We ran r2SCAN+rVV10 on Mn2TeS6 (C2/m, no. 12) and found that its mean electron mass is 0.96 electron masses.

When MoNaKF6 (P-31c, no. 163) is calculated with r2SCAN+U, the mean electron mass is 41.00 electron masses.

When tetragonal CrRbF3 perovskite is calculated with r2SCAN+U, the mean electron mass is 3.00 electron masses.

When Ca2AgZnF8 (P-1) is calculated with DFT (r2SCAN), the mean electron mass is 16.00 electron masses.

When AlAg2KF6 (R-3, no. 148) is calculated with DFT (r2SCAN), the mean electron mass is 0.57 electron masses.

We ran r2SCAN+rVV10 on C10H8Cl3NOS (P-1, no. 2) and found that its mean electron mass is 3.50 electron masses.

We ran DFT (r2SCAN) on SmCN2Cl (P2_1/m, no. 11) and found that its mean electron mass is 1.40 electron masses.

When NbMnCaSrO6 (I-4m2, no. 119) is calculated with r2SCAN+U, the mean electron mass is 0.55 electron masses.

When CuPSe4 (C2/c, no. 15) is calculated with r2SCAN+rVV10, the mean electron mass is 0.87 electron masses.

When ScAc2K3S6 (C2/m, no. 12) is calculated with r2SCAN+rVV10, the mean electron mass is 0.75 electron masses.

When K2Li2CeO4 (C2/m) is calculated with DFT (r2SCAN), the mean electron mass is 28.00 electron masses.

When HgCeCsS3 (Cmcm, no. 63) is calculated with r2SCAN+rVV10, the mean electron mass is 0.40 electron masses.

When V2Sr5N6 (C2/c, no. 15) is calculated with DFT (r2SCAN), the mean electron mass is 1.70 electron masses.

We ran r2SCAN+rVV10 on C6H6NNaO3S (P2_1/c, no. 14) and found that its mean electron mass is 3.80 electron masses.

When Bi2ZnK2Rb2 (R-3m, no. 166) is calculated with r2SCAN+rVV10, the mean electron mass is 0.22 electron masses.

When VNiO4 (C2/m, no. 12) is calculated with hybrid DFT (HSE06), the mean electron mass is 0.69 electron masses.